Simulation summary

[r2SCAN+rVV10] Ru(0001)/w-Al₀.₆₇Sc₀.₃₃N(0001)/Ru(0001) junction in short circuit, 8 cation planes thick, ordered alloy with zigzag chains of the rarer cation, hcp Ru strained to fit the film, abrupt single-domain model, with 1 N added for each outermost cation at its top interface, polarized toward the top interface, planes counted from the interface that the polarization points away from (remark: not checked against measurements): g(EF) for cation layer 1 = 0.026 per eV per cation, g(EF) for cation layer 2 = 0.0028 per eV per cation, g(EF) for cation layer 3 = 0.00033 per eV per cation, g(EF) for cation layer 4 = 5.3e-05 per eV per cation, g(EF) for cation layer 5 = 4.6e-05 per eV per cation, g(EF) for cation layer 6 = 0.00027 per eV per cation
[r2SCAN+rVV10] isolated Al adatom at the A step of stepped Co(0001) (square microfacet) (remark: this method missed its lab check on metal adatoms): adatom binding energy at the foot of the step, relative to the free atom (negative if bound) = -4.570 eV
[r2SCAN + one-dimensional multiphonon theory with HSE06 coupling] zincblende Si₀.₅Ge₀.₅, nearest-neighbor Hᵢ–V_Ge pair, ordered alloy, total magnetic moment 0 μB for q = -1 and 1 μB for q = -2 (remark: the same atoms are lower as another defect; the spin is unsure; from an extrapolated curve; other routes probably dominate; such values missed their lab check badly, and real capture can be far faster): direct non-radiative multiphonon capture cross-section for holes at 300 K, defect initially in charge state -2 = 1.5e-22 cm²
[DD-PBE0 on HSE06 geometries] β-N₄Si₃ [P6₃/m, No. 176], Hg_Si, charge -1, spin 1/2, about Cs symmetry, nucleus: N with 3 Si at 1.73 to 1.74 Å, 2.58 Å from the atom with the most spin: ¹⁴N isotropic hyperfine coupling constant = 9.52 MHz, axial part b of the ¹⁴N hyperfine interaction (A∥ = a_iso + 2b) = 4.32 MHz, ¹⁴N NQCC = -1.90 MHz, Voronoi spin population of the atom = 0.077 electrons
[PBEsol ΔSCF on r2SCAN+rVV10 geometries] hydroxylated (0001) surface of α-Al₂O₃ with a bridging OH density of 15.3 nm⁻², Ta atom (in C12H29N3Ta; bonded to 3 N, and to 3 O of the surface) of the adsorbed product of the step O-H* + Ta(NtBu)(NEt2)3 → O-Ta(NtBu)(NEt2)2* + HNEt2, adsorbed at an areal density of 0.73/nm² (remark: its lab check passed, but had no case like this; its calibration, in a metal, may not carry over; the product may have lower forms; less sure for a transition metal in a compound): binding energy Eb of the tantalum 4f7/2 level with respect to the vacuum level of the surface without adsorbates (calibrated to one measured line) = 27.86 eV
[PBEsol ΔSCF on r2SCAN geometries] rutile (O₂Ti), nearest-neighbor Mg_Ti–Ga_Ti pair, charge -3, atom: Mg with 6 O at 2.02 to 2.05 Å, part of the defect (remark: such values missed their lab check, which had only other elements; the frozen core may make Mg's shifts 10 to 20% too large): Mg 2p core-level binding energy shift relative to substitutional Mg on the Ti site in charge state -2 = -0.09 eV
[HSE06 ΔSCF on r2SCAN+rVV10 geometries] hydroxyl-covered monoclinic ZrO₂(1̄11) with a bridging OH density of 4.5 × 10¹⁴ cm⁻², surface Zr atom (bonded to 6 O, and to O of the adsorbate; 1.7 Å below the adsorbate-free surface's top heavy atom) beside intact adsorbed BuOH, adsorbed at an areal density of 0.75/nm² (remark: its lab check passed, but had no case like this; its calibration, in a metal, may not carry over; a bond of the surface opens; less sure for a transition metal in a compound): binding energy Eb of the zirconium 3d5/2 level with respect to the vacuum level of the surface without adsorbates (calibrated to one measured line) = 186.18 eV
[r2SCAN] silicon vacancy near the interface of HfO₂/SiO₂ on Si₀.₇₅Ge₀.₂₅(001) coherently strained to Si, interface 4, lower (001) surface of Si₀.₇₅Ge₀.₂₅ adjoining SiO₂: site 4.5 Å within Si₀.₇₅Ge₀.₂₅, bonded to 1 Ge + 3 Si (remark: one site in one model; includes a wider rearrangement of the stack; not converged with the cell's size; the same calculation in HSE06 missed its lab check): effective correlation energy U (negative for negative-U behavior), charge state 0 = 0.30 eV, effective correlation energy U (negative for negative-U behavior), charge state -1 = 0.41 eV
[optB88-vdW//rev-vdW-DF2] reaction Ni(tmeda)Cl2* + H* → Ni(tmeda)Cl* + HCl* on Al-terminated Ni2Al3(10-11), tmeda: tetramethylethylenediamine (remark: this method puts whole depositions too far uphill): reaction energy E_rxn, non-interacting separate adsorbates = 1.73 eV
[rev-vdW-DF2 with spin-orbit coupling] bilayer of PtSSe (Se-Pt-S from the bottom) on PtSSe (S-Pt-Se from the bottom) in AbC BcA stacking, stacking listed bottom to top, anions in uppercase (remark: not checked against measurements): vacuum-aligned VBM (upper-side vacuum as zero, at 0.25 of the Γ-to-K path) = -6.243 eV, layer-projected weight of the valence band maximum (VBM) on layer 1 from the bottom = 50 %, layer-projected weight of the valence band maximum (VBM) on layer 2 from the bottom = 50 %, CBM energy at 0.79 of the distance from Γ to K, referenced to the top-surface vacuum level = -5.257 eV, fraction of the CBM probability density in layer 1 from the bottom = 50 %, fraction of the CBM probability density in layer 2 from the bottom = 50 %
[rev-vdW-DF2] reaction Ru(Me-amd)2(CO)2* → Ru(Me-amd)(CO)2* + Me-amd* on Al-terminated RuAl(100) precovered with 2.5 CH3 per nm², 1.61 nm² cell, Me-amd: N,N'-dimethylacetamidinate (remark: this method missed its lab check on clean surfaces' barriers; the barrier may be far too high, as the path may not begin at the reactant's lowest pose; DFT didn't follow the whole path): intrinsic activation energy of the surface step, from the adsorbed reactant = 0.87 eV
[r2SCAN] rutile GeO₂ [P4₂/mnm, No. 136], nearest-neighbor N_O–Al_Ge pair, charge +4, C1 symmetry, atom: the defect's N, with 2 O as neighbours (remark: the defect has a further local mode, which wasn't calculated; further local modes may be missing): maximum eigenvalue of the atom's 3×3 on-site Hessian block (all other atoms frozen) = 48.6 eV/Å², intermediate principal value of the onsite force-constant tensor Φii (all other atoms clamped) = 46.5 eV/Å², minimum principal value of the onsite force-constant tensor Φii (all other atoms clamped) = 9.63 eV/Å²
[r2SCAN ΔSCF on r2SCAN+rVV10 geometries] α-cristobalite SiO2(101) with 4.9 single silanols per nm², surface O atom (bonded to Si, and to Si of the adsorbate; level with the adsorbate-free surface's top heavy atom) beside the adsorbed product of the step O-SiH2(NEt2)* + O3 → O-SiH2(NEtCHMe-OOOH)* (earlier: SiH2(NEt2)2 binds at O-H and loses NEt2 as HNEt2), coverage 0.61 per nm² (remark: its lab check passed, but had no case like this; the product may have lower forms): binding energy Eb of the oxygen 1s level with respect to the vacuum level of the surface without adsorbates (calibrated to one measured line) = 537.70 eV, ΔBE(O 1s) vs. the substrate peak = -0.27 eV, initial-state O 1s chemical shift referenced to the substrate signal = -0.18 eV, final-state relaxation term in BE(O 1s) − BE(substrate O 1s) = -0.09 eV
[G0W0@ωB97X-D3(BJ)//ωB97X-D3(BJ)] gaseous OAc, name: the neutral radical of the acetato ligand (remark: not checked against measurements): IE of occupied level 7, numbered from the top with degenerate levels merged = 16.7 eV, IE of occupied level 8, numbered from the top with degenerate levels merged = 16.9 eV, IE of occupied level 9, numbered from the top with degenerate levels merged = 17.2 eV, IE of occupied level 10, numbered from the top with degenerate levels merged = 17.5 eV, IE of occupied level 11, numbered from the top with degenerate levels merged = 18.8 eV, IE of occupied level 12, numbered from the top with degenerate levels merged = 19.2 eV
[HSE06-D3(BJ) on r2SCAN+rVV10 geometries] one Cl atom on free-standing graphene with a single C vacancy (remark: r2SCAN+rVV10 missed the one such barrier measured; partly strain, at r2SCAN+rVV10's lattice constant): transmission transition-state energy referenced to the adsorbed atom on the undefected layer = 1.64 eV
[RPBE//rev-vdW-DF2] reaction Rh(acac)(cod)* → Rh(cyclo[CCH2CH2CHCHCH2CH2CH])(acac)* + H* on Rh(211) precovered with 7.9 O per nm², 1.78 nm² cell, acac: acetylacetonate, cod: 1,5-cyclooctadiene (remark: the surface itself rearranges; any barrier to entering the layer is left out): apparent activation energy relative to the gas-phase reactant = 1.87 eV
[PBEsol on r2SCAN geometries] Hf [P6₃/mmc, No. 194], In solute (remark: the same calculation in r2SCAN missed its lab check on differences between solutes): equilibrium activation energy for diffusion by the vacancy mechanism, relative to its most stable site = 3.24 eV
[PBE0-D4//rev-vdW-DF2] the sublimation 1/2 Al2(C12H26N2O2)2(Me)2(s) → AlC13H29N2O2(g) (C12H26N2O2 has SMILES CN(C)CCN(CC(C)(C)[O-])CC(C)(C)[O-]), molecular crystal, space group P21/c, 2 formula units per primitive cell (remark: the same calculation in rev-vdW-DF2 missed its lab check on differences between like compounds): static-lattice sublimation energy = 142.8 kJ mol⁻¹, enthalpy of sublimation at 298 K, estimated as the static sublimation energy minus 2RT = 137.8 kJ mol⁻¹
[transition-state theory on r2SCAN+rVV10] borophosphosilicate glass with three B and two P to 14 Si (modelled as Si28B6P4O75), reaction Si-O + H2S → Si-SH + H-O of one molecule with one Si-O bond, at one 1.66 Å bond picked for a low transition state, with the attacked Si bonded to 4 O, and the leaving O to 1 P and 1 Si at an angle of 123° to the bond (remark: not checked against measurements; the glass is a bond-switching model; other bonds change too; may be several orders of magnitude too high; no tunnelling or back reaction): base-10 logarithm of the unimolecular rate constant in s⁻¹ for reaction of the pre-reactive complex at 25 °C = -8.6
[r2SCAN on r2SCAN+rVV10 geometries] bare Ge(100) p(2×2) surface with tilted dimers, O atom (bonded to O, and to Ge of the surface; one of 2 alike) of intact adsorbed O2, adsorbed at an areal density of 0.78/nm² (remark: at best metastable, as a reacted form is lower; less sure, as electrons probably drifted into a level that the hole pulls down): net Bader charge of the core-ionized oxygen atom, core-hole charge included = -0.35 e, screening electrons gained by the adsorbate with the core hole (Bader count, which overstates charge transfer) = 0.53
[HSE06] AlN, nearest-neighbor Zr_Al–Hf_Al pair, charge +1, spin 1/2, about C1 symmetry, nucleus: Zr with 4 N at 2.04 to 2.10 Å, part of the defect and with the most spin (remark: hardly checked against measurements for such a metal; the orbital term is left out, and may be large; the isotropic part lacks core polarization): b(⁹¹Zr) (axial hf coupling, A∥ = a + 2b) = -27.0 MHz
[r2SCAN-D4/SMD//B3LYP-D4] aqueous-phase scission of the silicon–germanium bond in SiH(GeH₃)F-GeH₃ (a molecular model for SiGe) by HF, extra explicit waters: 3, etchant: 1 M, mechanism: associative (remark: this method missed its lab check): Gibbs free energy of the first intermediate (adduct) relative to the separated reactants at 25 °C = 30.6 kJ mol⁻¹
[r2SCAN] molecular O₂ at an interstitial site in a-In-Zn-O (In:Zn atomic ratio 1:2), at a site beside a void where it rests at charge 0 as a triplet O2 molecule, with O bonded to Zn at 2.25 Å, Zn at 2.41 Å, and O bonded to no metal, Fermi level at the conduction band minimum, against O2 gas (remark: a learned potential made the glass; not checked against measurements, and a related check on crystals missed; without dispersion; one site in one model; includes a lasting rearrangement of the glass): formation energy at charge -1 = 0.55 eV
[rev-vdW-DF2] clean β-Ga₂O₃(010) surface, band of the torsion of CH3 bonded to Si (mixed with the rock of CH3 bonded to Si; one mode per cell) at the reacting site after the step SiMe3(NMe2) → SiMe3* + NMe2*, cell area 1.4 nm² (remark: not checked against measurements; the product may have lower forms; less sure, as it couples to atoms that were held): IR band intensity per simulation cell (electric field along the surface normal) = 2.0 km/mol
[transition-state theory with Eckart tunneling on r2SCAN-D4//ωB97X-D3(BJ)] IrCl(CO)₃ + HI → IrHClI(CO)₃ (gas phase, oxidative addition) (remark: the same calculation in ωB97M-V missed its lab check on rates; may be far slower at low pressure): log10 k_HPL at 100 °C (k in cm³/molecule/s) = -15.5, log10 k_HPL at 200 °C (k in cm³/molecule/s) = -15.2, log10 k_HPL at 300 °C (k in cm³/molecule/s) = -15.0, log10 k_HPL at 400 °C (k in cm³/molecule/s) = -14.8
[HSE06] CuAu-I ordered In₀.₅Ga₀.₅As [P4̄m2, No. 115], nearest-neighbor V_In–Te_As pair, chemically ordered alloy, most stable configuration at every charge state (remark: the spin is unsure; it may have changed its form; not checked against measurements): ε(0/-1) − E_VBM at +2% biaxial (001) strain = 0.237 eV
[r2SCAN+rVV10] polar orthorhombic (Pca21) HfO2 with Sc on 12.5% of the cation sites and compensating vacancies on 3.12% of the O sites, (001) film at -2% biaxial strain, one quasi-random Hf28Sc4O62 cell, uniform polarization reversal with oxygen crossing the cation planes, through Pbcm (remark: includes an atom's hop to another site): saddle-point volume per cation site = 32.08 Å3, theoretical band gap (at the transition state) = 3.95 eV
[harmonic transition-state theory on RPBE//rev-vdW-DF2] CH₃OH* → CH₃* + OH* on the Ru(101̄5) surface with 1.8 (EtCp) nm⁻² preadsorbed, surface cell area 1.69 nm² (remark: any barrier to entering the layer is left out; only an estimate, as no saddle converged): log10(sr) at 300 °C, with sr the reactive sticking coefficient without blocking by the layer = -9.4
[r2SCAN with semicore states] amorphous In-Ga-O with In:Ga = 2:1, Ga atom (bonded to 4 O at 1.82 to 1.89 Å), sample 7, generated by quenching, no defect introduced (remark: such values missed their lab check; a learned potential made the glass): NQCC C_Q for Ga-71 = 15.5 MHz
[HISS] rutile SnO2 [P42/mnm], Mo on Sn's site, net spin 1 μB at charge +1 and 2 μB at charge 0 (remark: such values missed their lab check): vertical photoluminescence energy for electron capture at charge +1 = 0.15 eV, vertical photoionisation energy for electron release from charge state 0 = 2.05 eV, photon energy of vertical emission on hole capture at charge 0, if radiative = 2.00 eV, vertical excitation energy from the VBM to the defect level, initial charge state +1 = 3.90 eV
[r2SCAN+rVV10] θ-TaN(0001), with a full layer of NH in the places of the next N, reaction N-H* + Hf(NMe2)4 → N-Hf(NMe2)3* + HNMe2 (first ligand exchange), 0.89 nm² cell (remark: crowded by its periodic images; its electronic state is in doubt): QTAIM (Bader) charge of the reacting H atom at the transition state = 0.48 e, QTAIM (Bader) charge of the reacting Hf atom at the transition state = 2.49 e
[r2SCAN] amorphous In-Zn-O with In:Zn = 1:1, In atom (bonded to 5 O; 3.39 Å from the defect) at an O vacancy with one H 3.6 Å away (charge -1; as H on metal; the missing O was bonded to 1 In and 3 Zn; the metals nearest to the vacant site are In at 2.0 Å, Zn at 2.1 Å, In at 2.4 Å, In at 2.6 Å and Zn at 3.1 Å) (remark: not checked against measurements; a learned potential made the glass; it may ionize in a larger cell; metals trap two of the electrons, and in HSE06 such forms are almost never as stable as charge +1; without the cell's charged background, about 0.2 eV higher per unit of positive charge; with the core hole its sign may differ): In 1s binding energy shift in the initial-state approximation, relative to the In mean in the pristine film = 0.17 eV, ΔEB(In 1s, initial state) with respect to the same site in the defect-free cell = 0.19 eV